[r2SCAN] chalcopyrite P2SiZn, point defect Rh_Si, site fraction 1/8: total spin magnetic moment of the cell = 0.998 μ_B, maximum site-projected spin moment = 0.352 μ_B
[PBEsol+SOC] orthorhombic O2Sr (space group Cmcm), point defect Bi_Sr, site fraction 1/12: total spin magnetic moment of the cell = 0.995 μ_B, maximum site-projected spin moment = 0.260 μ_B, maximum absolute local orbital moment = 0.009 μ_B